Simulation summary

a (100)-oriented ordered In0.6Ga0.4P0.6As0.4 surface in Imm2 (4.1 Å thick film) was studied in PET-OMAD-S (machine-learned potential), where its surface formation energy equals 0.56 J m⁻².
Within PET-OMat-S (machine-learned potential), a (100)-oriented CeAuSb2 surface in P4/nmm (4.4 Å thick film) is found to have a surface formation energy of 0.57 J m⁻².
Within DFT-PBEsol, a (010)-oriented SrHfRu4Si4 surface in C2/m (6.2 Å thick film) is found to have a surface formation energy of 2.20 J m⁻².
The (100) surface of PtPdSi in I-4m2 (8.2 Å film) was studied in MACE-MPA-0 (machine-learned potential) (remark: doubtful), where its surface formation energy equals 1.29 J m⁻².
a (10-10)-oriented wurtzite ZnS surface in P6_3mc (13.1 Å thick film) was studied in DFT-PBE (remark: doubtful: it includes the strain energy of another functional's geometry), where its surface formation energy equals 0.37 J m⁻².
The (11-20) surface of Cd2ZnTe3 in P3m1 (9.1 Å film) was studied in bond-order (force field), where its surface formation energy equals 0.60 J m⁻².
Within DFT (LDA), the (100) surface of IrNiSi2 in Pmn21 (3.5 Å film) is found to have a surface formation energy of 2.40 J m⁻².
The (10-10) surface of NiAl in R-3m (5.5 Å film) was studied in SevenNet-l3i5 (machine-learned potential), where its surface formation energy equals 1.75 J m⁻².
Within DFT (LDA), a (111)-oriented Al3Co surface in Pm-3m (4.3 Å thick film) is found to have a surface formation energy of 1.16 J m⁻².
a (100)-oriented Co2NiCu surface in I4/mmm (3.4 Å thick film) was studied in DFT-PBEsol, where its surface formation energy equals 2.38 J m⁻².
a (110)-oriented BaZnF4 surface in Cmc2_1 (8.0 Å thick film) was studied in DFT-PBEsol, where its surface formation energy equals 0.51 J m⁻².
Within MACE-MPA-0 (machine-learned potential), a (110)-oriented chalcopyrite MgSiN2 surface in I-42d (11.4 Å thick film) is found to have a surface formation energy of 2.26 J m⁻².
The (001) surface of Nb2W5 in C2/m (5.2 Å film) was studied in DFT (r2SCAN) (remark: doubtful: it includes the strain energy of another functional's geometry), where its surface formation energy equals 3.59 J m⁻².
a (10-10)-oriented ordered Hf0.5Ti0.5N surface in P-3m1 (5.3 Å thick film) was studied in DFT-PBE (remark: doubtful: it includes the strain energy of another functional's geometry), where its surface formation energy equals 1.53 J m⁻².
a (11-20)-oriented BaHfO2 surface in R3m (5.5 Å thick film) was studied in DFT-PBE (remark: doubtful: it includes the strain energy of another functional's geometry), where its surface formation energy equals 0.03 J m⁻².
a (100)-oriented Ga3As2Sb surface in I-4m2 (4.1 Å thick film) was studied in DFT-PBEsol, where its surface formation energy equals 0.52 J m⁻².